DFT results

- elemental silicon (Si), Sc_i defect, charge +1, spin 1, about C3v symmetry, nucleus: Si with 4 Si at 2.35 to 2.36 Å, 4.53 Å from the atom with the most spin, mean of 6 alike: r²SCAN on HSE06 geometries (remark: the ground state is unsure; the isotropic part lacks core polarization) isotropic ²⁹Si hyperfine coupling a -12.3 MHz, axial ²⁹Si hyperfine coupling b (A∥ = a + 2b) -0.11 MHz